Simulation summary

When the reaction Si-N + CH3OH → Si-OCH3 + H-N of one molecule with one Si-N bond in a-Si$_{2}$N$_{2}$O (at one 1.72 Å bond picked for a low transition state, with the attacked Si bonded to 1 O and 3 N, and the leaving N to 3 Si at angles of 87° and 122° to the bond, with the molecule beside it, before it reacts) is calculated with r2SCAN+rVV10 (remark: a learned potential made the glass), the distance from the attacked Si to the leaving N is 1.73 Å, the distance from the attacked Si to the molecule's O is 2.04 Å, the distance from the molecule's O to the transferred H is 0.99 Å and the distance from the leaving N to the transferred H is 3.43 Å.